DFT results

Formula  Space group  Theory  Remark  Result
Bi$_{2}$Sb$_{2}$SeTe$_{5}$  Imm2, orthorhombic  SevenNet-0 (machine-learned potential)  -  Γ-point frequency of the computational cell's topmost phonon branch 124.2 cm^-1
CdGeIn$_{2}$Se$_{4}$  I$\bar{4}$2m, tetragonal  PBEsol  -  Γ-point frequency of the computational cell's topmost phonon branch 260.0 cm^-1
Pb$_{2}$Se$_{3}$Sn$_{2}$Te  Amm2, orthorhombic  rVV10  -  Γ-point frequency of the computational cell's topmost phonon branch 161.9 cm^-1
Cr$_{2}$HfMn$_{6}$Zr$_{3}$  R3m, rhombohedral  SevenNet-0 (machine-learned potential)  -  Γ-point frequency of the computational cell's topmost phonon branch 272.6 cm^-1; enthalpy of mixing ΔH$_{mix}$ from the R$\bar{3}$m end members Zr$_{2}$CrMn$_{3}$ and Hf$_{2}$CrMn$_{3}$ -0.438 meV per atom
Bi$_{4}$Cs$_{4}$La$_{4}$SSe  Cmmm, orthorhombic  PET-OMat-S (machine-learned potential)  -  Γ-point frequency of the computational cell's topmost phonon branch 289.9 cm^-1; enthalpy of mixing ΔH$_{mix}$ from the I4/mmm end members Cs$_{2}$La$_{2}$Bi$_{2}$S and Cs$_{2}$La$_{2}$Bi$_{2}$Se -0.692 meV per atom
FeMn$_{5}$Pt$_{4}$  Amm2, orthorhombic  PET-OMat-S (machine-learned potential)  doubtful: it relaxed to a cell whose proportions differ from the given one's by over 8%  Γ-point frequency of the computational cell's topmost phonon branch 266.9 cm^-1
Cr$_{3}$MnRuV$_{3}$  Pmmm, orthorhombic  HSE06  -  Γ-point frequency of the computational cell's topmost phonon branch 360.9 cm^-1; Poisson's ratio ν$_{H}$ in the Hill approximation 0.278; longitudinal wave velocity of the polycrystalline aggregate 7.587 km s⁻¹; shear sound speed (polycrystalline) 4.207 km s⁻¹; Debye temperature from elastic constants 610.5 K
Cl$_{2}$F$_{4}$Rb$_{3}$Rh  C2/m, monoclinic  SevenNet-0 (machine-learned potential)  -  Γ-point frequency of the computational cell's topmost phonon branch 407.9 cm^-1